DFT results

At the r2SCAN level, Y2CuGa5 (space group I4mm) shows a V/N of 19.1 Å^3/atom.

At the r²SCAN+rVV10 level, C9H11ClN2O (space group P-1) shows a stiffness coefficient c11 of 16.9 GPa, a stiffness coefficient c12 of 10.2 GPa, a stiffness coefficient c13 of 8.0 GPa, a stiffness coefficient c22 of 27.0 GPa, a stiffness coefficient c23 of 12.3 GPa and a stiffness coefficient c33 of 24.0 GPa.